Simulation summary

Q: What does r2SCAN+rVV10 and r2SCAN give for orpiment (diarsenic trisulfide) in P21/c, monoclinic?
A: The electron Fröhlich parameter α_e is 0.838, the conduction-band polaron binding energy is 28 meV, the electron polaron effective mass is 1.3 m₀, the valence-band Fröhlich constant is 0.963, the hole polaron binding energy is 32 meV and the hole polaron effective mass is 1.5 m₀.

Task: estimate the r2SCAN meta-GGA result for BaY2F8 (BYF) in C2/m, monoclinic.
Answer: electron Fröhlich parameter α_e 5.82, valence-band Fröhlich constant 14.1 and average longitudinal optical (LO) phonon energy 47 meV

Q: What does r2SCAN meta-GGA give for rhombohedral double perovskite Ba2BiSbO6?
A: The electron Fröhlich parameter α_e is 1.66, the conduction-band polaron binding energy is 95 meV, the electron polaron effective mass is 0.50 m₀, the valence-band Fröhlich constant is 2.90, the hole polaron binding energy is 168 meV and the hole polaron effective mass is 2.0 m₀.

Q: What does r2SCAN meta-GGA give for Ba2B2O5 (barium pyroborate) in P21/c, monoclinic?
A: The electron Fröhlich parameter α_e is 3.08, the conduction-band polaron binding energy is 152 meV, the electron polaron effective mass is 1.0 m₀, the valence-band Fröhlich constant is 11.0 and the average longitudinal optical (LO) phonon energy is 47 meV.

Q: What does r2SCAN+rVV10 and r2SCAN give for MgSb2S4 in C2/m, monoclinic?
A: The electron Fröhlich parameter α_e is 1.22, the conduction-band polaron binding energy is 40 meV, the electron polaron effective mass is 0.46 m₀, the valence-band Fröhlich constant is 1.93, the hole polaron binding energy is 65 meV and the hole polaron effective mass is 1.4 m₀.

Q: What does r2SCAN+rVV10 and r2SCAN give for silver bismuth selenide (AgBi5Se8) in F-43m, cubic?
A: The electron Fröhlich parameter α_e is 0.699, the conduction-band polaron binding energy is 13 meV, the electron polaron effective mass is 0.31 m₀, the valence-band Fröhlich constant is 1.50, the hole polaron binding energy is 29 meV and the hole polaron effective mass is 1.7 m₀.

Q: What does r2SCAN meta-GGA give for MgS (magnesium sulphide) in R3m, rhombohedral?
A: The electron Fröhlich parameter α_e is 0.904, the conduction-band polaron binding energy is 49 meV, the electron polaron effective mass is 0.33 m₀, the valence-band Fröhlich constant is 2.14, the hole polaron binding energy is 118 meV and the hole polaron effective mass is 2.6 m₀.

Q: What does r2SCAN meta-GGA give for ZnO (zinc(II) oxide) in R3m, rhombohedral?
A: The electron Fröhlich parameter α_e is 0.714, the conduction-band polaron binding energy is 50 meV, the electron polaron effective mass is 0.22 m₀, the valence-band Fröhlich constant is 2.09, the hole polaron binding energy is 150 meV and the hole polaron effective mass is 2.7 m₀.